DFT results

monoclinic Y$_6$O$_8$(O$_2$) in No. 12 was studied in r²SCAN, where its E$_f$ equals -3.59 eV per atom.
Within r²SCAN, tetragonal Nb$_3$W$_5$ in No. 123 (no spin) is found to have an E$_f$ of -0.05 eV per atom.
Within r2SCAN+rVV10, trigonal AgTaSb$_2$Te$_6$ in No. 147 is found to have an E$_f$ of -0.14 eV per atom.
Within r²SCAN, triclinic Cu$_5$MoO$_4$ in No. 2 is found to have an E$_f$ of -0.95 eV per atom.
orthorhombic GaBN$_2$ in No. 33 was studied in r²SCAN, where its E$_f$ equals -0.81 eV per atom.
Within r²SCAN, alpha-stannous oxide in No. 129 (no spin) is found to have an E$_f$ of -1.36 eV per atom. In experiments on SnO (P4/nmm), the formation enthalpy is -68.4 kcal/mol (single crystal, 298 K).
Within r2SCAN+rVV10, BiNbO3 in F-43m is found to have an E$_f$ of -2.15 eV per atom.
orthorhombic SnMoN in No. 26 was studied in r2SCAN+rVV10, where its E$_f$ equals -0.31 eV per atom.
Within r²SCAN, tetragonal CoGaAl in No. 139 is found to have an E$_f$ of -0.23 eV per atom.
hexagonal scandium trifluoride in No. 182 was studied in r²SCAN, where its E$_f$ equals -4.25 eV per atom. As measured, ScF3 (Pm-3m) has a formation enthalpy of -389.4 kcal/mol (298 K).
Within r²SCAN, trigonal CaLaO$_2$ in No. 164 is found to have an E$_f$ of -2.97 eV per atom.
orthorhombic silicon dioxide in No. 36 was studied in r2SCAN+rVV10, where its E$_f$ equals -3.02 eV per atom. Measurements on SiO2 (alpha quartz, P3121) find a formation enthalpy of -910.94 kJ/mol.
orthorhombic sodium cobalt oxide in No. 33 was studied in HSE, where its E$_f$ equals -1.45 eV per atom.
Within r²SCAN, triclinic BaZrNbSe$_5$ in No. 2 is found to have an E$_f$ of -1.48 eV per atom.
Within GGA-PBEsol, rhombohedral NiNbN$_2$ in No. 166 is found to have an E$_f$ of -0.40 eV per atom.
orthorhombic SrCu$_2$F$_6$ in No. 62 was studied in r²SCAN, where its E$_f$ equals -2.62 eV per atom.